Simulation summary

Within DFT (PBEsol), O at the N position in MgY$_{2}$AlN (P4/mmm) (1 out of 8) is found to have a DOS within ~0.4 eV of E$_{F}$ of 0.268 states/eV per atom.
A neutral Pt vacancy (next to 4 Au, 4 Pt and 4 Zn) in Pt$_{3}$AuZn$_{2}$ (P4/mmm) (24-atom simulation cell) was studied in optPBE-vdW, where its DOS within ~0.4 eV of E$_{F}$ equals 0.325 states/eV per atom.
A neutral O interstitial in ZrMnZn4 (F-43m) (24-atom cell) was studied in HSE12, where its DOS within ~0.4 eV of E$_{F}$ equals 0.323 states/eV per atom, its spin polarization ratio near the Fermi energy equals -17.65 %, its net magnetic moment of the simulation cell (spin only) equals 8.21 μ_B and its largest atomic spin magnetic moment equals 4.199 μ_B.
A neutral Al-on-W antisite in Nb2WAlC2 (P63mc) (48-atom cell) was studied in optB88-vdW, where its DOS within ~0.4 eV of E$_{F}$ equals 0.369 states/eV per atom.
A neutral vanadium antisite on the W site in V$_{3}$W (Fm-3m) (32-atom simulation cell) was studied in hybrid DFT (HSE06) (remark: doubtful: the average over energy may be far from the value at the Fermi level itself, and can even change the other way), where its DOS within ~0.4 eV of E$_{F}$ equals 1.119 states/eV per atom.
Within DFT (LDA), Zr$_{3}$Fe$_{2}$Cu (P4/mmm) is found to have a DOS within ~0.4 eV of E$_{F}$ of 0.826 states/eV per atom.
A neutral Mn antisite on the Fe site in Hf$_{2}$Mn$_{3}$Fe (R-3m) (24-atom simulation cell) was studied in HSE12 (remark: doubtful: the average over energy may be far from the value at the Fermi level itself, and can even change the other way), where its DOS within ~0.4 eV of E$_{F}$ equals 0.262 states/eV per atom.
Within DFT (LDA), a neutral Sn vacancy in AgCu2SnSe4 (I-42m) (32-atom cell) is found to have a DOS within ~0.4 eV of E$_{F}$ of 0.617 states/eV per atom.
A neutral Ge vacancy (site 10 of 10) in Ge$_{10}$Si$_{5}$C (P1) (32-atom simulation cell) was studied in DFT (r2SCAN) (remark: doubtful: the average over energy may be far from the value at the Fermi level itself, and can even change the other way), where its DOS within ~0.4 eV of E$_{F}$ equals 0.089 states/eV per atom.
Te substituting for Se (site 1 of 3) in NbSn2S3Se3 (P3m1) (1 in 12) was studied in r2SCAN+rVV10, where its DOS within ~0.4 eV of E$_{F}$ equals 0.239 states/eV per atom.
A neutral Cl vacancy in a sheet of ZrCl (36-atom simulation cell) was studied in DFT (PBEsol), where its DOS within ~0.4 eV of E$_{F}$ equals 0.507 states/eV per atom.
A neutral Sr vacancy in Sr$_{2}$Pt$_{3}$PdAl$_{4}$ (P-4m2) (30-atom simulation cell) was studied in hybrid DFT (HSE06), where its DOS within ~0.4 eV of E$_{F}$ equals 0.379 states/eV per atom.
Within DFT (PBEsol), Ge at the Si position in Sc$_{2}$Rh$_{5}$B$_{2}$Si (P4/mbm) (1 out of 4) is found to have a DOS within ~0.4 eV of E$_{F}$ of 0.269 states/eV per atom.
A neutral Co antisite on the Ir site in Ti$_{4}$Ir$_{2}$Co (R-3m) (28-atom simulation cell) was studied in hybrid DFT (HSE06), where its DOS within ~0.4 eV of E$_{F}$ equals 0.509 states/eV per atom, its spin polarization ratio near the Fermi energy equals 20.55 % and its largest atomic spin magnetic moment equals 1.830 μ_B.
Sn at the In position (next to 4 N) in In$_{3}$AlN$_{3}$P (P3m1) (1 out of 12) was studied in DFT (r2SCAN), where its DOS within ~0.4 eV of E$_{F}$ equals 0.098 states/eV per atom.
Within hybrid DFT (HSE06), Cu substituting for Fe in WFeCo2 (P4/mmm) (1 in 8) is found to have a DOS within ~0.4 eV of E$_{F}$ of 0.317 states/eV per atom.
Within v2-sregTM, a neutral Sc-on-Pd antisite in ScPdAuZn (F-43m) (32-atom cell) is found to have a DOS within ~0.4 eV of E$_{F}$ of 0.578 states/eV per atom.
Within DFT (PBEsol), Cd substituting for Pd in ScPd (Pm-3m) (1 in 16) is found to have a DOS within ~0.4 eV of E$_{F}$ of 0.730 states/eV per atom.
Ca$_{2}$HfPt$_{7}$P$_{3}$ (F222) was studied in DFT (r2SCAN), where its DOS within ~0.4 eV of E$_{F}$ equals 0.312 states/eV per atom.
ordered Zr$_{0.5}$Ti$_{0.5}$VN$_{2}$ (R-3m) was studied in optB88-vdW, where its DOS within ~0.4 eV of E$_{F}$ equals 0.663 states/eV per atom.
Within HSEsol, neutral interstitial N in Nb$_{3}$MoCo$_{8}$ (P3m1) (36-atom simulation cell) is found to have a DOS within ~0.4 eV of E$_{F}$ of 0.452 states/eV per atom, a spin polarization ratio near the Fermi energy of 2.32 %, a net magnetic moment of the simulation cell (spin only) of 51.57 μ_B and a largest atomic spin magnetic moment of 2.160 μ_B.
Within DFT (PBEsol), CrFe$_{2}$Al (P4/mmm) is found to have a DOS within ~0.4 eV of E$_{F}$ of 1.180 states/eV per atom and a largest atomic spin magnetic moment of 0.000 μ_B.
Within HISS, LaAg$_{3}$Zn$_{2}$ (P6$_{3}$/mmc) is found to have a DOS within ~0.4 eV of E$_{F}$ of 0.393 states/eV per atom.
Ta at the Y position in Y$_{2}$Al$_{3}$Si$_{2}$ (C2/m) (1 out of 8) was studied in mBEEF, where its DOS within ~0.4 eV of E$_{F}$ equals 0.274 states/eV per atom.